Calculated properties

compound & space group & method & remark & highest phonon wavenumber at q = 0 (without LO–TO splitting) [cm-1] \\
\hline
RbTlAl2Te4 & I422 & r²SCAN+rVV10 & without LO-TO splitting & 342 \\